Simulation summary

NbAsS₅ (P1̄, No. 2); r²SCAN+rVV10; formation energy: -0.56 eV atom⁻¹
LaNbS₄ (P2/c, No. 13); r²SCAN+rVV10; formation energy: -1.64 eV atom⁻¹
Hf₄PtSi₅ (C2/m, No. 12); DFT (r2SCAN); formation energy: -0.73 eV atom⁻¹
WFeSi₂ (P6̄m2, No. 187); DFT (r2SCAN); formation energy: -0.03 eV atom⁻¹
Lu3MgZrN5 (P3m1); DFT (r2SCAN); formation energy: -1.84 eV atom⁻¹
LiSc₂O₃ (Cmcm, No. 63); DFT (r2SCAN); formation energy: -3.21 eV atom⁻¹
Sn₃NbTe₅ (P1, No. 1); r²SCAN+rVV10; formation energy: -0.32 eV atom⁻¹
MnFe₆(PO₄)₈ (Pm, No. 6); r²SCAN+U; formation energy: -2.08 eV atom⁻¹
YMnInO₅ (P2₁/c, No. 14); r²SCAN+U; formation energy: -2.48 eV atom⁻¹
Ba2CaRuSb3 (P3m1); DFT (r2SCAN); formation energy: -0.91 eV atom⁻¹
AlVSeS₃ (P2₁/m, No. 11); r²SCAN+rVV10; formation energy: -1.00 eV atom⁻¹
BaPbCr₂O₅ (P2, No. 3); r²SCAN+U; formation energy: -2.31 eV atom⁻¹
MoMn (Pm3̄m, No. 221); DFT (r2SCAN); formation energy: 0.23 eV atom⁻¹
V2Mn2C3 (R-3m); DFT (r2SCAN); formation energy: -0.34 eV atom⁻¹
CaSc₅Mn₃ (P2₁/m, No. 11); DFT (r2SCAN); formation energy: 0.00 eV atom⁻¹
Cu₇O₃ (P2/m, No. 10); DFT (r2SCAN); formation energy: -0.43 eV atom⁻¹
HgBeSe₂ (R3m, No. 160); r²SCAN+rVV10; formation energy: -0.47 eV atom⁻¹
Ba₂HfNbTe₆ (P3, No. 143); DFT (r2SCAN); formation energy: -1.25 eV atom⁻¹
ZrSnGe (Fdd2, No. 43); DFT (r2SCAN); formation energy: -0.45 eV atom⁻¹
BiPO₄ (C2/c, No. 15); DFT (r2SCAN); formation energy: -1.61 eV atom⁻¹; vs experimental value: BiPO4 (monoclinic, P21/c): formation enthalpy -1173 kJ/mol
MgTaN2 (I41/amd); DFT (r2SCAN); formation energy: -1.29 eV atom⁻¹
Zn₂TeS (Pca2₁, No. 29); r²SCAN+rVV10; formation energy: -0.72 eV atom⁻¹
Hf₂VN₄ (P1̄, No. 2); DFT (r2SCAN); formation energy: -1.53 eV atom⁻¹
AuGaGeO₅ (P1̄, No. 2); DFT (r2SCAN); formation energy: -1.30 eV atom⁻¹
Co₂GaB (Amm2, No. 38); DFT (r2SCAN); formation energy: -0.08 eV atom⁻¹
Te (R32, No. 155), spin-paired calculation; r²SCAN+rVV10; formation energy: 0.14 eV atom⁻¹; vs experimental value: Te (amorphous): formation enthalpy 2.7 kcal/mol (298 K)
BaTcO₃ (Pm3̄m, No. 221); DFT (r2SCAN); formation energy: -2.41 eV atom⁻¹
Mg₂(SO₄)S (Pna2₁, No. 33); DFT (r2SCAN); formation energy: -1.94 eV atom⁻¹
Mo4Si (P-4m2); DFT (r2SCAN); formation energy: -0.23 eV atom⁻¹
YVCo3 (Pmmn), no spin; DFT (r2SCAN); formation energy: 0.10 eV atom⁻¹
Hg₂PoS (F4̄3m, No. 216); r²SCAN+rVV10; formation energy: -0.04 eV atom⁻¹
Rh3Si5 (P2/m), no spin; DFT (r2SCAN); formation energy: -0.48 eV atom⁻¹